We ran PBE on FeSrO$_{2}$ in #123 (spins ferromagnetic) (remark: doubtful) and found that its formation energy per atom is -1.9 eV per atom.
We ran TPSS on Ca$_{3}$CTe in #221 (remark: without LO-TO splitting) and found that its highest-frequency Γ mode without LO–TO splitting is 347 1/cm.
We ran PBEsol on AlGaInP$_{3}$ in #156 and found that its theoretical smallest valence-to-conduction band gap at the same k-point is 1.079 eV.
We ran GFN1-xTB (tight binding) on β-Ga$_{2}$O$_{3}$ (+1.2% biaxial strain in the (001) plane) and found that its strain energy is 2.561 meV per atom and its mean in-plane stress σ$_{∥}$ (positive = tensile) is 2.956 GPa.
When ordered K$_{1.5}$Li$_{0.5}$O in #224 (at 8 GPa) is calculated with r2SCAN, the a-axis lattice constant is 5.829 Å, the crystal density is 2.620 g/cm3, the mean nearest-neighbor separation is 2.524 Å, the shortest bond length from Li to its first coordination sphere is 2.524 Å, the maximum distance from Li to its first-shell neighbors is 2.524 Å and the volumetric strain is -14.08 %.
We ran PBEsol on ordered Cd$_{0.75}$Hg$_{0.25}$S$_{0.75}$Se$_{0.25}$ in #6 and found that its atomic volume is 26 Å3/atom.
When zinc-blende ZnS in #216 is calculated with PBEsol, the theoretical smallest valence-to-conduction band gap at the same k-point is 2.082 eV. Experimentally, it has a band gap of 3.6 eV (β, 0 K).
We ran TPSS on ordered Zr$_{0.5}$Hf$_{0.25}$Ti$_{0.25}$O$_{2}$ in #1 (+1% biaxial strain in the (100) plane) and found that its hole effective mass (harmonic mean over directions) is 3.122 m_e, its strain energy is 2.204 meV per atom and its mean in-plane stress σ$_{∥}$ (positive = tensile) is 3.568 GPa.
When CoLiCsF$_{4}$ in #123 is calculated with HSE06, the maximum local spin moment is 2.592 Bohr magnetons.
When V2Al5 in P4/mbm (+0.5% uniaxial strain along [100]) is calculated with MACE-MPA-0 (machine-learned potential), the atomic volume is 16 Å3/atom.
We ran PET-MAD-S 1.6 (machine-learned potential) on FeSi-type RuSi in #198 (remark: without LO-TO splitting) and found that its highest-frequency Γ mode without LO–TO splitting is 405 1/cm.
We ran r2SCAN on TiSSe in P3m1 (on the lattice of HfSSe) and found that its hole effective mass (harmonic mean over directions) is 0.215 m_e.
We ran PBEsol on wurtzite AlAs in #186 and found that its G$_{H}$ is 38.01 GPa, its Young's modulus (Voigt–Reuss–Hill average) is 97.03 GPa, its C$_{11}$ is 128.3 GPa, its C$_{12}$ is 50.67 GPa and its C$_{13}$ is 36.47 GPa. Measurements on AlAs (F-43m) find a shear modulus of 44 GPa and a Young's modulus of 116 GPa.
When Sn$_{2}$Zn$_{3}$Ni$_{3}$ in #25 (+2% uniaxial strain along [001]) is calculated with PBE, the maximum distance from Ni to its first-shell neighbors is 3.317 Å and the mean transverse strain ε$_{trans}$ is -0.713 %.
When IrOsSe$_{4}$ in #10 (at 2 GPa) is calculated with rVV10, the theoretical VBM–CBM gap is 0.0 eV.
When cubic antiperovskite MgCNi$_{3}$ is calculated with SevenNet-0 (machine-learned potential), the atomic volume is 11 Å3/atom.